Simulation summary

[rMS-RPBEl] Mg5LaY2 [I4/mmm], neutral La on the Y site, 40-atom cell: near-Fermi-level density of states (DOS, window half-width ≈ 0.4 eV) = 0.759 states/eV per atom
[HSE12+SOC] BaCa3Ge2 [Pmc2_1], (110) face, 4.3 Å film: EA = 1.9 eV
[HSE12s] Pb5GeSe6 [P-62m] (remark: doubtful: the gap is so narrow that the bands may be inverted): hole conductivity effective mass (directional harmonic mean) = 0.157 m_e
[rVV10] AgSe2O5 [P-1], neutral interstitial Cu, 32-atom cell (remark: doubtful: a label or description may not fit the structure that was computed): net spin magnetic moment per cell = 1 μB, largest on-site spin moment = 0.503 μB
[PBEsol] Al2PAs [R3m], neutral As-on-P antisite (site 3 of 4), 48-atom cell, from the pure elements: E_form = 0.3 eV
[HSE06] VNi [P4/mmm]: near-Fermi-level density of states (DOS, window half-width ≈ 0.2 eV) = 0.612 states/eV per atom, average Fermi velocity = 5.163 10⁵ m/s
[PBEsol] AuSn2Sb [R-3m], (10-10) face, 3.6 Å film: mean nearest-neighbour (NN) spacing = 2.826 angstrom, slab thickness between the outermost nuclei = 3.175 angstrom, min. internuclear distance = 2.707 angstrom
[HSE12] CoSi [R-3m]: net magnetization = 0.5 μ_B/atom
[r²SCAN] HfSiC2 [Pmc21], (010) surface, 6.2 Å film: specific surface energy = 2.2 J/m2
[PBEsol] ZrSHBr, neutral Br vacancy in a sheet, 48-atom cell, from the pure elements: E_form = 3.1 eV
[HSE06] MnPt7Ge2 [I4/mmm], (100) face, 7.9 Å film: workfunction = 5.1 eV
[r²SCAN] CoPt3 [Pmmm]: unit-cell edge length a = 2.716 angstrom, length of lattice vector b = 3.870 angstrom, lattice parameter c = 5.497 angstrom, volumetric mass density = 18.52 g/cm³, mean nearest-neighbour (NN) spacing = 2.673 angstrom, min. internuclear distance = 2.635 angstrom
[PBEsol+DMFT] Mn2FeC6N6 [P-31m]: highest long-lived on-site d-electron moment in the paramagnetic (PM) phase = 4.717 μB, max. d-shell μ_inst = 4.748 μB
[HSE06] LiBa2AgP2 [P-6m2], Pd substituting for Li, 1 in 4: substitutional energy = 0.5 eV
[HSE06] Ru2PtAl3 [Cmmm]: near-Fermi-level density of states (DOS, window half-width ≈ 0.4 eV) = 0.178 states/eV per atom
[r²SCAN] alpha-V2O5 [Pmmn], Cu replacing vanadium, 1 in 8: net spin magnetic moment per cell = 2 μB, largest on-site spin moment = 1.370 μB
[r²SCAN] OsOCl2 [Immm], F substituting for O, 1 in 9 (remark: doubtful: it includes the strain energy of another functional's geometry): substitutional energy = -0.1 eV
[SOGGA] LiCrP2O7 [P2_1], As replacing O (site 1 of 7), 1 in 28: net spin magnetic moment per cell = 11 μB, largest on-site spin moment = 2.787 μB
[HSE06] Mg2HgZn3S6 [Cm], Sb replacing Zn (site 3 of 3), 1 in 9 (remark: doubtful): theoretical width of the largest electronic gap close to EF = 1.054 eV
[r2SCAN+rVV10] NbMoSe2Te2 [P-6m2], Br replacing Te, 1 in 8 (remark: doubtful: the cells may differ in a second way, such as a distortion that only some of them made, so their differences needn't come from the stated change): near-Fermi-level density of states (DOS, window half-width ≈ 0.4 eV) = 0.368 states/eV per atom
[HSE06] CaY2GaO [P4/mmm]: K0 = 79 GPa
[BEEF-vdW] Pt3Ge2 [Cmcm], As replacing Ge (7-fold site), 1 in 12 (remark: doubtful: it includes the strain energy of another functional's geometry): substitutional energy = 0.5 eV
[PBEsol] Ni2AuCu8 [C2/m]: near-Fermi-level density of states (DOS, window half-width ≈ 0.4 eV) = 0.519 states/eV per atom, Hill shear modulus = 58.72 GPa, Young's modulus (Voigt–Reuss–Hill average) = 158.9 GPa, ν_VRH = 0.353, longitudinal wave speed cL in a polycrystal = 4.924 km s⁻¹, transverse elastic wave velocity in the polycrystal = 2.349 km s⁻¹
[r2SCAN+D3(BJ)] Hf2TiSe4Te2 [C2/m]: cell volume per atom = 26 Å^3/atom
[PBEsol+D3(BJ)] SiP [R3m], freestanding sheet, 1 layer: hole conductivity effective mass (directional harmonic mean) = 2.675 m_e
[MS1] BeZnSeTe [P3m1]: cell volume per atom = 23 Å^3/atom
[MS0] Na5InS4 [P2_1/m], neutral Na vacancy (site 3 of 4), 40-atom cell (remark: doubtful: the moment doesn't fit the electron count, so bands are partly filled on this k-mesh): net spin magnetic moment per cell = 0.749 μB, largest on-site spin moment = 0.057 μB
[HSE06] Mg2NiAg [P4/mmm], (110) surface, 15.2 Å film: near-Fermi-level density of states (DOS, window half-width ≈ 0.2 eV) = 0.386 states/eV per atom
[HSE06] MgCN2 [P63/mmc], Au substituting for Mg, 1 in 18 (remark: doubtful: it includes the strain energy of another functional's geometry): substitutional energy = 6.3 eV
[DD-r2SCANH] Cs3TeO4F [P-43m], As replacing O, 1 in 16 (remark: doubtful): theoretical width of the largest electronic gap close to EF = 2.133 eV
[mBEEF] HgZn4S4Se [Imm2]: me* = 0.19 m_e
[HSE06+D3(BJ)] Mo3ReS4Se4 [Pmm2], neutral interstitial H, 24-atom cell, from the pure elements (remark: doubtful: it includes the strain energy of another functional's geometry): E_form = 1.5 eV